Simulation summary

We ran r2SCAN meta-GGA on AgMgP2O7 in C2 (at 300 K) and found that its median free path (heat carriers) is 13 nm, its median speed (heat carriers) is 3.2 km/s and its median lifetime (heat carriers) is 4.3 ps.
We ran HSE06 hybrid DFT on V2O2F3 in #2 and found that its electronic permittivity is 4.30, its refractive index is 2.07, its birefringence is 0.377, its reflectance below the gap is 0.122 and its electronic polarisability is 9.45 Å³ per formula unit.
When the Au 4f core level of V8Au in I4/mmm (reference: gold, in space group 225) is calculated with r2SCAN meta-GGA, the binding energy from the Fermi level is 85.20 eV, the binding energy shift is 1.20 eV, the initial state part of the shift is 1.51 eV and the screening part of the shift is -0.31 eV.
We ran r²SCAN + spin-orbit coupling on mobile holes (h⁺) in Ag2InAlTe4 in #82 (remark: The undoped crystal's own electrons and holes change the coefficient by 10 μV/K or more up to 10¹⁸ per cm³ at 900 K, and the second set's often at heavier doping and lower temperature too. Those values hang on the gap, and on giving electrons and holes the same relaxation time. r2SCAN usually makes a gap too narrow. HSE06 gives these bands a gap of 1.32 eV) and found that its Seebeck coefficient at 600 K (doping 1e+18 per cm³) is 575 μV/K, its Seebeck coefficient at 600 K (doping 1e+19 per cm³) is 379 μV/K, its Seebeck coefficient at 600 K (doping 1e+20 per cm³) is 198 μV/K and its Seebeck coefficient at 600 K (doping 1e+21 per cm³) is 72 μV/K.
When ordered TiGe0.5Si0.5 in #11 is calculated with r2SCAN meta-GGA, the vibrational free energy (50 K) is 47 meV/atom, the vibrational free energy (100 K) is 46 meV/atom, the vibrational free energy (200 K) is 35 meV/atom, the vibrational free energy (298 K) is 15 meV/atom, the vibrational free energy (600 K) is -87 meV/atom and the vibrational free energy (1000 K) is -279 meV/atom.
We ran r2SCAN meta-GGA on BaSrAl4O8 in #44 and found that its elastic constant (C11) is 153 GPa, its elastic constant (C12) is 52.8 GPa, its elastic constant (C13) is 45.0 GPa, its elastic constant (C22) is 194 GPa, its elastic constant (C23) is 68.7 GPa and its elastic constant (C33) is 151 GPa.
When In2F3 in #12 is calculated with HSE06 + spin-orbit coupling, the undoped conductivity over relaxation time (best conducting, 900 K) is 0.00023 ×10¹⁸ per Ω m s, the undoped conductivity over relaxation time (second, 900 K) is 0.00010 ×10¹⁸ per Ω m s and the undoped conductivity over relaxation time (third, 900 K) is 6.3e-05 ×10¹⁸ per Ω m s.
When LuYO3 in #5 is calculated with r2SCAN meta-GGA (remark: signs depend on the cell's orientation), the piezoelectric stress coefficient (e14) is -0.01 C/m², the piezoelectric stress coefficient (e16) is -0.04 C/m², the piezoelectric stress coefficient (e21) is -0.05 C/m², the piezoelectric stress coefficient (e22) is -0.03 C/m², the piezoelectric stress coefficient (e23) is -0.03 C/m² and the piezoelectric stress coefficient (e25) is 0.00 C/m².
We ran HSE06 + spin-orbit coupling on mobile holes (h⁺) in silver tetrathioarsenate in #31 and found that its Seebeck coefficient at 300 K (doping 1e+18 per cm³) is 541 μV/K, its Seebeck coefficient at 300 K (doping 1e+19 per cm³) is 347 μV/K, its Seebeck coefficient at 300 K (doping 1e+20 per cm³) is 180 μV/K and its Seebeck coefficient at 300 K (doping 1e+21 per cm³) is 71 μV/K.
When electrons in Te2Se in R3m is calculated with HSE06 + spin-orbit coupling, the Seebeck coefficient at 900 K (doping 1e+18 per cm³) is -61 μV/K, the Seebeck coefficient at 900 K (doping 1e+19 per cm³) is -212 μV/K, the Seebeck coefficient at 900 K (doping 1e+20 per cm³) is -200 μV/K and the Seebeck coefficient at 900 K (doping 1e+21 per cm³) is -75 μV/K.
When cubic trisilicon tetranitride (300 K) is calculated with r2SCAN meta-GGA, the frequency below which heat is carried in 100 nm grains (50%) is 271 cm-1 and the frequency below which heat is carried in 100 nm grains (90%) is 543 cm-1.
We ran r²SCAN+U on MgMnSbO6 in #163 (600 K) and found that its cubic forces at classical thermal displacements percent of harmonic is 25, its four phonon percent of heat carrying phonons scattering is 5 and its tunnelling percent of conductivity is 17.